First-principles data

a-Ga2O3, Ga atom (bonded to 5 O; 3.86 Å from the defect) at interstitial H (charge +1; as a hydroxyl; nearest metals Ga at 2.3 Å, Ga at 2.4 Å, Ga at 2.4 Å, Ga at 2.8 Å and Ga at 3.0 Å) by LAK on r2SCAN geometries (remark: such values missed their lab check; a learned potential made the glass) -> quadrupole coupling C_Q of ⁷¹Ga -19.7 MHz
a-InGaZnO4, Ga atom (neighbours O at 1.91, 1.95, 2.06 and 2.06 Å; H at 1.57 Å; nearest metal Ga at 2.94 Å; 1.57 Å from the defect) at an O vacancy holding one H (charge +1; as H on metal; the missing O was bonded to 2 Ga and 1 Zn; nearest metals Ga at 1.9 Å, Zn at 2.4 Å, Ga at 2.9 Å, Ga at 3.0 Å and In at 3.5 Å) by LAK on r2SCAN geometries (remark: such values missed their lab check; a learned potential made the glass) -> quadrupole coupling C_Q of ⁷¹Ga -21.5 MHz, field-gradient asymmetry η 0.65